DFT results

WMoSSe3, sheet; r2SCAN+rVV10 (remark: doubtful); electron affinity χ: 4.07 eV
Mn3WO6 (R-3, rhombohedral), neutral O(i) center, 40-atom supercell, referenced to the pure elements; BEEF-vdW (remark: not the ground state; doubtful: it includes the strain energy of another functional's geometry); E_form: -0.89 eV
CaMnFeSi2 (I-4m2, tetragonal), Pt(Fe) center, substituted fraction x = 1/5; PBEsol; average DOS within approximately ±0.4 eV of the Fermi level: 0.597 states/eV per atom; degree of spin polarisation around E_F: -25.81 %; total magnetic moment per cell: 12.87 Bohr magnetons; maximum local spin moment: 2.066 Bohr magnetons
Ta2MnFe (P4/mmm, tetragonal); PBEsol; K_0: 251 GPa
Sr2PdAg (010) (P2_1/m, monoclinic), d_slab = 4.6 Å; HISS (remark: doubtful: it includes the strain energy of another functional's geometry); surface energy σ: 0.58 J/m2
Fe2CoPt3Ni2 (Pmmm, orthorhombic), Al(Fe) center, substituted fraction x = 1/8; r2SCAN; lattice parameter a: 3.610 Å; b-axis lattice constant: 3.800 Å; c lattice constant: 7.540 Å; average bond length at the dopant site (12 nearest neighbors): 2.648 Å; ΔV/V (per-atom volumes): 0.114 %
Ta4NbVN6 (P-6, hexagonal), neutral vanadium-on-Ta antisite defect (site 3 of 3), 36-atom supercell, referenced to the pure elements; optB86b-vdW (remark: doubtful: it includes the strain energy of another functional's geometry); E_form: 0.69 eV
Co2Ag (P-3m1), (10-10) surface, 6.8 Å film; HSE06 (remark: doubtful: it includes the strain energy of another functional's geometry); surface energy σ: 1.16 J/m2
Hf3TiSSe7 (P3m1, trigonal), neutral Ti(Hf) center (site 2 of 3), 36 atoms per supercell; HSE06+D3(BJ); computed largest gap near E_F: 0.661 eV; computed energy gap between occupied and unoccupied states: 0.661 eV
RuAl2 (001) (Fddd, orthorhombic), d_slab = 6.6 Å; rSCAN; workfunction: 4.55 eV
Fe2PdMn6 (C2/m, monoclinic); r2SCAN (remark: not the ground state; doubtful); magnetization M: 0.37 μB per atom
BaPbMgN6Ge6O6 (R3); MACE-MPA-0 (machine-learned potential); maximum phonon frequency at Γ (simulation cell): 738.2 cm⁻¹; excess enthalpy over a mechanical mixture of R-3 Ba2MgN6Ge6O6 and R-3 Pb2MgN6Ge6O6: 1.398 meV/atom
V3WRu2, (010) film, thickness ≈ 13 Å, indexed as {110} in the underlying cubic cell, Co substituted for the outermost Ru; HSE06; workfunction: 4.79 eV
RuCo3Si8 (Fmmm, orthorhombic); HSE06; average DOS within approximately ±0.4 eV of the Fermi level: 0.320 states/eV per atom
Sr2Pd4P3 (100) (I-4m2, tetragonal), d_slab = 4.2 Å; r2SCAN+rVV10; surface energy σ: 1.38 J/m2
Y3Bi2S (10-10) (P-3m1, trigonal), d_slab = 14.6 Å; PBEsol; surface energy σ: 1.18 J/m2
Cu2HgSiSeTe3 (Cm), In substituting for Hg, 1 in 4; HSE06 (remark: doubtful: it includes the strain energy of another functional's geometry); ΔE_sub: 0.34 eV
HgTl2SnI4 (C2/m); HSE06; ΔH_f: -0.62 eV atom⁻¹
palmierite-type Ba3Nb2O8 (R-3m, rhombohedral), Ge(O) center (2-fold site), substituted fraction x = 1/32; r2SCAN+D3(BJ)-ATM; ΔE_sub: 7.72 eV
BaSrPt (F-43m); PBEsol; shear modulus (VRH average): 8.57 GPa; E_VRH: 23.61 GPa; elastic constant C11: 71.71 GPa; elastic constant C12: 12.54 GPa; elastic constant C44: 2.43 GPa; ν_VRH: 0.378
Ga4As3N (Pm-3m); SCAN+rVV10; average DOS within approximately ±0.4 eV of the Fermi level: 0.482 states/eV per atom
Cd4ZnSeTe4 (Cm, monoclinic); PET-MAD-S 1.6 (machine-learned potential); lowest ω_opt(Γ) (< 0 if imaginary): 30.67 cm⁻¹
CdIn2S2Se2 (C2, monoclinic), neutral V(In) center (site 1 of 2), 35 atoms per supercell; HSE06; computed largest gap near E_F: 0.686 eV; computed energy gap between occupied and unoccupied states: 0.041 eV; total magnetic moment per cell: 1 Bohr magnetons; maximum local spin moment: 0.177 Bohr magnetons [observed: undoped CdIn2S2Se2 (phase not stated): band gap = 1.95 eV (298 K)]
Y3IrPd2Al3 (10-10) (P-62m, hexagonal), d_slab = 12.1 Å; PET-OMAD-S (machine-learned potential); surface energy σ: 1.33 J/m2